Simulation summary

alpha-INZr (No. 59) by r2SCAN → computed Kane energy parameter of the lowest vertical band-to-band transition 0.54 eV, computed offset of the absorption edge above Eg 0.30 eV
Ac-Tc-Sn compound AcTc4Sn2 (No. 65) by r2SCAN → net magnetization 0.00 μB/atom
YBiCu2S4 (Pm) by r2SCAN → ρ 5.50 g cm⁻³, E_coh 4.22 eV atom⁻¹
NO3PTi (No. 40) by the Bethe-Salpeter equation (on r2SCAN's bands) → Bethe-Salpeter binding energy Eb of the first singlet exciton 0.687 eV, splitting between the lowest singlet and the lowest bright exciton 392 meV, total oscillator strength of the lowest bright exciton 0.99 per nm³, exciton singlet–triplet splitting 87.9 meV
K2Te (potassium telluride) (No. 225) by r2SCAN → high-frequency dielectric constant ε∞ (r2SCAN) 3.24
Ruddlesden-Popper Ba2ZrO4 (I4/mmm) by r2SCAN, of the electrons alone, at long wavelengths → refractive index 2.038, linear birefringence 0.032
Ra2SrI6 (radium strontium iodide) (No. 139) by r2SCAN, of the electrons alone → linear birefringence 0.005, refractive index 1.879
AcRbSe4Si (No. 11) by r2SCAN+rVV10 → ΔEf -1.53 eV atom⁻¹